First-principles data

## m-HfO$_2$, chromium replacing hafnium, lowest-energy configuration for each charge state
r2SCAN results
remark: the supercell may bias an open shell's anisotropy; not checked against measurements
lowest eigenvalue of the elastic dipole tensor in charge state 0 (positive for lattice expansion): -13.7 eV
intermediate eigenvalue of the elastic dipole tensor in charge state 0 (positive for lattice expansion): -5.3 eV
P$_1$ in the 0 charge state (elastic dipole principal values ordered P$_1$ ≥ P$_2$ ≥ P$_3$, positive for dilatation of the crystal): 0.3 eV